Calculated properties

r2SCAN+rVV10 run on α-AlF3(01-12) with one added AlF3 unit, added Al atom (originally bonded to 5 F) carrying 1 N2H4, 1.92 nm² cell (remark: a state may be metastable) finished: Bader charge of the Al atom = 2.62 e, Σq_Bader over the ligands = 0.06 e, outward atomic displacement of Al = 0.07 Å, shortest bond length between the Al atom and the surface = 1.76 Å, number of surface bonds retained by the Al atom = 3